Calculations on CdAlBS4 [I-4] with r²SCAN+rVV10 yield a shear modulus μ of 33 GPa and a modulus of elasticity of 83 GPa. Calculations on Ni2TlP2 [I4/mmm] with r²SCAN yield a shear modulus μ of 22 GPa and a modulus of elasticity of 57 GPa. With r²SCAN, we obtain for ScCoGe [I4/mmm] a shear modulus μ of 61 GPa and a modulus of elasticity of 154 GPa. With r²SCAN, we obtain for Mg2RhTe3 [P63/mmc] a shear modulus μ of 20 GPa and a modulus of elasticity of 54 GPa. With r²SCAN, we obtain for Ba2Ti5O7N2 [Fmm2] a shear modulus μ of 93 GPa and a modulus of elasticity of 234 GPa. With r²SCAN, we obtain for Y8O10(O2)F2 [C2/m] a shear modulus μ of 57 GPa and a modulus of elasticity of 151 GPa. With r²SCAN, we obtain for NbAu2 [I4/mmm] a shear modulus μ of 49 GPa and a modulus of elasticity of 133 GPa. With r²SCAN, we obtain for Mn4GeAs3 [Pm-3m] a shear modulus μ of 40 GPa and a modulus of elasticity of 103 GPa. Calculations on pyrite-type RuO2 with r²SCAN yield a shear modulus μ of 160 GPa and a modulus of elasticity of 399 GPa. With r²SCAN, we obtain for Y4Hf5N10 [C2/m] a shear modulus μ of 136 GPa and a modulus of elasticity of 333 GPa. Calculations on Y2Ge2SCl [P4/nmm] with r²SCAN+rVV10 yield a shear modulus μ of 57 GPa and a modulus of elasticity of 138 GPa. Calculations on FeZr4Ru3Te4 [Pm] with r²SCAN+rVV10 yield a shear modulus μ of 63 GPa and a modulus of elasticity of 166 GPa.